Simulation summary

1. Mg-Fe-Sn compound MgFeSn4 [I4/mcm]: r2SCAN+SOC magnetic anisotropy constant K 0.69 MJ/m³, magnetic anisotropy energy (MAE) 0.57 meV per magnetic atom